Simulation summary

Crystal	Space group	System	Theory	Remark	Result
Cu	Fm-3m	cleavage through a sheet of Cr on Cu sites in the (100) plane, 3.92 Cr per nm² or 1 per 4 primitive cells of the plane, neutral cell, cut between atomic planes 1.79 Å apart	DFT (r2SCAN)	-	rigid separation energy (at a rigid opening of 2.2 Å) 3.148 J/m²; rigid separation energy (rigidly separated, far apart) 3.498 J/m²
CoAl	Pm-3m	cleavage on the (111) plane, cut between atomic planes 0.81 Å apart, with Al outermost on one side and Co on the other	DFT (r2SCAN)	alternating moments, which are left out, would lower it	rigid separation energy (at a rigid opening of 0.45 Å) 1.115 J/m²; rigid separation energy (at a rigid opening of 0.6 Å) 1.700 J/m²; rigid separation energy (at a rigid opening of 0.8 Å) 2.475 J/m²; rigid separation energy (at a rigid opening of 1.05 Å) 3.355 J/m²
Cu3Sn	Pmmn	cleavage on the (010) plane, D0a structure, axes b < c < a, cut between atomic planes 2.14 Å apart, with Cu and Sn outermost on both sides	DFT (r2SCAN)	-	rigid separation energy (at a rigid opening of 1.05 Å) 1.427 J/m²; rigid separation energy (at a rigid opening of 1.4 Å) 1.747 J/m²; rigid separation energy (at a rigid opening of 1.9 Å) 1.998 J/m²; rigid separation energy (at a rigid opening of 2.6 Å) 2.161 J/m²; rigid separation energy (at a rigid opening of 3.6 Å) 2.232 J/m²; rigid separation energy (rigidly separated, far apart) 2.257 J/m²
SrO	Fm-3m	cleavage on the (100) plane, cut between atomic planes 2.58 Å apart, with Sr and O outermost on both sides	DFT (r2SCAN)	-	rigid separation energy (at a rigid opening of 0.15 Å) 0.051 J/m²; rigid separation energy (at a rigid opening of 0.3 Å) 0.165 J/m²; rigid separation energy (at a rigid opening of 0.45 Å) 0.303 J/m²; rigid separation energy (at a rigid opening of 0.6 Å) 0.443 J/m²; rigid separation energy (at a rigid opening of 0.8 Å) 0.615 J/m²; rigid separation energy (at a rigid opening of 1.05 Å) 0.794 J/m²
Mo	Im-3m	cleavage through a sheet of Rh on Mo sites in the (100) plane, 2.52 Rh per nm² or 1 per 4 primitive cells of the plane, neutral cell, cut between atomic planes 1.58 Å apart	DFT (r2SCAN)	r2SCAN probably overstates the clean faces' magnetism	rigid separation energy (rigidly separated, far apart) 6.798 J/m²
MoC	P-6m2	cleavage on the (10-10) plane, WC-type structure, cut between atomic planes 1.68 Å apart, with C outermost on one side and Mo on the other	DFT (r2SCAN)	-	rigid separation energy (at a rigid opening of 1.05 Å) 4.941 J/m²; rigid separation energy (at a rigid opening of 1.4 Å) 6.165 J/m²; rigid separation energy (at a rigid opening of 1.9 Å) 7.134 J/m²; rigid separation energy (at a rigid opening of 2.6 Å) 7.570 J/m²; rigid separation energy (at a rigid opening of 3.6 Å) 7.697 J/m²; rigid separation energy (rigidly separated, far apart) 7.743 J/m²
BAs	F-43m	cleavage on the (111) plane, cut between atomic planes 2.07 Å apart, with B outermost on one side and As on the other	DFT (r2SCAN)	-	rigid separation energy (at a rigid opening of 1.05 Å) 2.760 J/m²; rigid separation energy (at a rigid opening of 1.4 Å) 3.529 J/m²; rigid separation energy (at a rigid opening of 1.9 Å) 4.113 J/m²; rigid separation energy (at a rigid opening of 2.6 Å) 4.384 J/m²; rigid separation energy (at a rigid opening of 3.6 Å) 4.449 J/m²
Rh	Fm-3m	cleavage through a sheet of La on Rh sites in the (111) plane, 4.0 La per nm² or 1 per 4 primitive cells of the plane, neutral cell, cut between atomic planes 2.19 Å apart	DFT (r2SCAN)	r2SCAN probably overstates the clean faces' magnetism	rigid separation energy (at a rigid opening of 0.25 Å) 0.293 J/m²; rigid separation energy (at a rigid opening of 0.45 Å) 0.737 J/m²; rigid separation energy (at a rigid opening of 0.52 Å) 0.904 J/m²; rigid separation energy (at a rigid opening of 0.65 Å) 1.213 J/m²; rigid separation energy (at a rigid opening of 0.9 Å) 1.760 J/m²; rigid separation energy (at a rigid opening of 1.4 Å) 2.572 J/m²
TiB2	P6/mmm	cleavage on the (10-11) plane, AlB2-type structure, cut between atomic planes 1.36 Å apart, with B outermost on both sides	DFT (r2SCAN)	-	rigid separation energy (at a rigid opening of 0.15 Å) 0.270 J/m²; rigid separation energy (at a rigid opening of 0.3 Å) 0.902 J/m²; rigid separation energy (at a rigid opening of 0.45 Å) 1.700 J/m²; rigid separation energy (at a rigid opening of 0.52 Å) 2.094 J/m²; rigid separation energy (at a rigid opening of 0.6 Å) 2.543 J/m²; rigid separation energy (at a rigid opening of 0.8 Å) 3.607 J/m²
CuAu	P4/mmm	cleavage on the (111) plane, L10 structure, cut between atomic planes 2.23 Å apart, with Cu and Au outermost on both sides	DFT (r2SCAN)	-	rigid separation energy (at a rigid opening of 0.15 Å) 0.085 J/m²; rigid separation energy (at a rigid opening of 0.3 Å) 0.280 J/m²; rigid separation energy (at a rigid opening of 0.45 Å) 0.517 J/m²; rigid separation energy (at a rigid opening of 0.6 Å) 0.758 J/m²; rigid separation energy (at a rigid opening of 0.8 Å) 1.054 J/m²; rigid separation energy (at a rigid opening of 1.05 Å) 1.362 J/m²
MoSi2	I4/mmm	cleavage through a sheet of interstitial H in the (001) plane, C11b structure, 2.44 H per nm² or 1 per 4 primitive cells of the plane, neutral cell, cut between atomic planes 1.33 Å apart, with Si outermost on both sides	DFT (r2SCAN)	-	rigid separation energy (at a rigid opening of 2.2 Å) 4.514 J/m²; rigid separation energy (rigidly separated, far apart) 4.851 J/m²
Ru	P6_3/mmc	cleavage through a sheet of Co on Ru sites in the (0001) plane, 15.79 Co per nm² or 1 per primitive cell of the plane, neutral cell, cut between atomic planes 2.13 Å apart	DFT (r2SCAN)	-	rigid separation energy (at a rigid opening of 0.25 Å) 0.368 J/m²; rigid separation energy (at a rigid opening of 0.45 Å) 0.938 J/m²; rigid separation energy (at a rigid opening of 0.65 Å) 1.583 J/m²; rigid separation energy (at a rigid opening of 0.9 Å) 2.367 J/m²; rigid separation energy (at a rigid opening of 1.4 Å) 3.527 J/m²; rigid separation energy (at a rigid opening of 2.2 Å) 4.378 J/m²
RuAl	Pm-3m	cleavage through a sheet of Al on Ru sites in the (110) plane, 1.99 Al per nm² or 1 per 4 primitive cells of the plane, neutral cell, cut between atomic planes 2.11 Å apart, with Ru and Al outermost on both sides	DFT (r2SCAN)	r2SCAN probably overstates the clean faces' magnetism	rigid separation energy (at a rigid opening of 2.2 Å) 4.260 J/m²; rigid separation energy (rigidly separated, far apart) 4.624 J/m²